At the r2SCAN+U level, Cs2MnWO6 (space group P-6m2) shows a formation energy per atom of -2.00 eV atom⁻¹.
According to r²SCAN, Al1 Cu1 Tm1 (space group P-62m, #189) has a formation energy per atom of -0.52 eV atom⁻¹.
According to GGA-PBE, Ac1 Cl6 Cs3 (space group R-3, #148) has a formation energy per atom of -2.25 eV atom⁻¹.
According to r2SCAN+rVV10, Cl3 Cs1 Ge1 (space group R3m, #160) has a formation energy per atom of -1.48 eV atom⁻¹.